First-principles data

orthorhombic Pb$_{5}$Ge$_{2}$Si$_{3}$ (Imm2, No. 44), on the lattice of Sn5Ge2Si3 by rSCAN → mean density of states in a window of roughly ±0.2 eV centred on E$_{F}$ 0.183 states/eV per atom
cubic Ag$_{3}$Pt (Pm$\bar{3}$m, No. 221) by SCAN (remark: doubtful) → mean density of states in a window of roughly ±0.2 eV centred on E$_{F}$ 0.264 states/eV per atom
tetragonal AgNi$_{3}$Co$_{2}$ (P4/mmm, No. 123), -0.75% biaxial strain in the (001) plane by HSE → mean density of states in a window of roughly ±0.2 eV centred on E$_{F}$ 0.364 states/eV per atom, spin polarization near the Fermi level -39.24 %, maximum local spin moment 2.145 Bohr magnetons, mean biaxial stress (tension positive) -5.216 GPa
tetragonal NiRh$_{4}$ (I4/m, No. 87) by LDA (VWN) → mean density of states in a window of roughly ±0.2 eV centred on E$_{F}$ 1.523 states/eV per atom
hexagonal Nb$_{2}$Ta$_{3}$N$_{5}$ (P$\bar{6}$m2, No. 187) by OFR2 → mean density of states in a window of roughly ±0.2 eV centred on E$_{F}$ 0.055 states/eV per atom
orthorhombic La$_{2}$MgSr (Pmm2, No. 25) by GGA-PBEsol → mean density of states in a window of roughly ±0.2 eV centred on E$_{F}$ 1.176 states/eV per atom, Fermi velocity averaged over the Fermi surface 2.744 10⁵ m/s, VRH shear modulus G 10.92 GPa, E$_{Hill}$ 28.20 GPa, free-carrier plasma energy averaged over all directions 3.134 eV, ρ × λ (directional average) 16.61 10⁻¹⁶ Ω m²
D03 AlCu$_{3}$ by DFT-LDA → mean density of states in a window of roughly ±0.2 eV centred on E$_{F}$ 0.260 states/eV per atom, Fermi velocity averaged over the Fermi surface 11.87 10⁵ m/s
cubic CoMn$_{3}$ (Pm$\bar{3}$m, No. 221) by LAK (remark: doubtful: a missing or small moment may come from starting with too little spin, or none) → mean density of states in a window of roughly ±0.2 eV centred on E$_{F}$ 1.236 states/eV per atom
tetragonal InWZr$_{2}$ (P4/mmm, No. 123) by r²SCAN → mean density of states in a window of roughly ±0.2 eV centred on E$_{F}$ 0.527 states/eV per atom, Fermi velocity averaged over the Fermi surface 4.395 10⁵ m/s, free-carrier plasma energy averaged over all directions 3.930 eV, in-plane Drude plasma frequency 4.232 eV, bare c-axis plasma frequency ω$_{p}$,c 3.243 eV, ρ × λ (directional average) 15.77 10⁻¹⁶ Ω m²
hexagonal Hf$_{2}$SiN (P6$_{3}$/mmc, No. 194) by TM → mean density of states in a window of roughly ±0.2 eV centred on E$_{F}$ 0.325 states/eV per atom
Ta8Hg (I4/mmm) by BLYP → mean density of states in a window of roughly ±0.2 eV centred on E$_{F}$ 0.881 states/eV per atom
tetragonal Zn$_{2}$Pd$_{2}$La$_{4}$BC (I4/mmm, No. 139), -1.2% uniaxial strain along [100] by r2SCAN+SOC → mean density of states in a window of roughly ±0.2 eV centred on E$_{F}$ 0.581 states/eV per atom, E$_{strain}$ 0.573 meV/atom, uniaxial stress (tension positive) -0.643 GPa